DFT results

Within mTASK, GeSnSTe [R3m] (+5.4% shear strain between [11-20] and [0001]) is found to have a theoretical smallest direct gap of 0.830 eV. Within DFT-r2SCAN, In3Al2N2As3 [R3m] is found to have a density of states within about 0.2 eV of the Fermi level of 0.070 states/eV per atom. AsP3 [R3m] (-1.5% biaxial strain in the (0001) plane) was studied in DFT (LDA), where its density of states within about 0.2 eV of the Fermi level equals 0.189 states/eV per atom and its mean Fermi velocity equals 5.320 10⁵ m/s. Within DFT (LDA), CsUAuTe3 [Cmcm] is found to have a magnetic moment of 0.3 μB/atom. ordered Sc0.25In0.25Al0.5N [P3m1] (-3% uniaxial strain along [0001]) was studied in DFT-PBEsol, where its mean transverse strain equals 0.953 %. ordered Hf0.5Ti0.5MoN [Pm] was studied in MACE-MPA-0 (machine-learned potential), where its lowest optical phonon at the zone centre (negative if imaginary) equals 85.67 cm⁻¹. Within DFT-HSE06, Cs3MoO8 [I-42m] is found to have a magnetic moment of 0.1 μB/atom. Within AM05, CuAu-I-type MnPt is found to have a magnetic moment of 0.0 μB/atom. FeTi2S4 [Fd-3m] (at 2 GPa) was studied in DFT-PBEsol, where its volume equals 17 Å³/atom. IrPd3 [Pm-3m] (on the lattice of IrRh3) was studied in PET-OMat-S (machine-learned potential), where its shear modulus (Hill average) equals 100.4 GPa, its Young's modulus (Hill average) equals 268.7 GPa, its elastic constant C11 equals 366.9 GPa, its elastic constant C12 equals 231.2 GPa, its elastic constant C44 equals 130.6 GPa and its Poisson's ratio (Hill average) equals 0.338. Within DFT-r2SCAN, Sc2MnMoO6 [R3] is found to have a formation energy of -2.9 eV/atom. Cs4Au2BiP [Amm2] was studied in DFT-PBEsol, where its transverse speed of sound in a polycrystal equals 0.883 km/s and its elastic Debye temperature equals 87.87 K. Within DFT-r2SCAN, NbCo2 [P63/mmc] (-1.5% uniaxial strain along [0001]) is found to have a density of states within about 0.4 eV of the Fermi level of 1.311 states/eV per atom, a spin polarisation near the Fermi level of -12.16 % and a largest spin moment on one atom of 1.538 μB. Within MS2, HgAsSb [P3m1] is found to have a theoretical band gap of 0.0 eV. RbCaRhF6 [F-43m] was studied in GW (G0W0 from r2SCAN), where its theoretical band gap equals 6.1 eV. Within mBEEF, MnCo4Al2In [Pmmm] (remark: doubtful: it includes the strain energy of another functional's geometry) is found to have a formation energy of -0.3 eV/atom. Pt2Cu4Al [R3m] was studied in DFT-PBEsol, where its density equals 12.19 g/cm³, its mean distance to the nearest neighbour equals 2.531 Å, its lattice constant a equals 2.702 Å, its lattice constant c equals 43.40 Å and its mean distance from the Pt site to its 12 nearest neighbours equals 2.728 Å. Within DFT (LDA), ZrTi5AlSb2 [Amm2] (remark: doubtful: it includes the strain energy of another functional's geometry) is found to have a formation energy of -0.4 eV/atom. Within rigid-ion Morse (force field), Sr3ZnO4 [Amm2] is found to have a volume of 20 Å³/atom. PbRhF6 [R-3m] was studied in HSEsol, where its magnetic moment equals 0.1 μB/atom. Within DFT-PBEsol, Pb5CdSn2Se8 [Cm] is found to have a volume of 27 Å³/atom. Within PET-OMat-S (machine-learned potential), TaTi2 [Fd-3m] is found to have a shear modulus (Hill average) of 12.76 GPa, a Young's modulus (Hill average) of 36.95 GPa, an elastic constant C11 of 148.8 GPa, an elastic constant C12 of 101.8 GPa, an elastic constant C44 of 8.28 GPa and a Poisson's ratio (Hill average) of 0.448. Within r2SCAN-L, ZrPt2Se4Te2 [P3m1] is found to have a theoretical band gap of 0.0 eV. InMnI3 [C2/m] was studied in PBEsol+DMFT, where its largest lasting moment of a d shell in the paramagnet equals 4.853 μB and its largest instantaneous moment of a d shell equals 4.868 μB. WCoNi2Si5 [Imm2] was studied in PET-OMat-S (machine-learned potential) (remark: without LO-TO splitting), where its highest zone-center phonon equals 377 cm-1. Within DFT-HSE06, HfTiNi2Ge4 [P4mm] is found to have a volume of 15 Å³/atom. CsPO2 [P3121] was studied in SevenNet-0 (machine-learned potential) (remark: without LO-TO splitting), where its highest zone-center phonon equals 1117 cm-1. Pu4LuCo3 [I4/mcm] was studied in DFT-PBEsol (remark: doubtful), where its volume equals 19 Å³/atom. GaAl2PAs2 [Imm2] was studied in DFT-PBEsol (remark: without LO-TO splitting), where its highest zone-center phonon equals 424 cm-1. Within PET-OMat-S+D3(BJ) (machine-learned potential), C8H5ClP4 [P-1] is found to have a shear modulus (Hill average) of 12.79 GPa, a Young's modulus (Hill average) of 29.56 GPa and a Poisson's ratio (Hill average) of 0.156. Cu3O2 [R-3m] was studied in MACE-MPA-0 (machine-learned potential), where its shear modulus (Hill average) equals 10.30 GPa, its Young's modulus (Hill average) equals 27.86 GPa, its elastic constant C11 equals 55.11 GPa, its elastic constant C12 equals 34.94 GPa, its elastic constant C13 equals 21.09 GPa and its elastic constant C33 equals 34.70 GPa. Within DFT-PBEsol, Ni3AuC [Pm-3m] is found to have a magnetic moment of 0.1 μB/atom.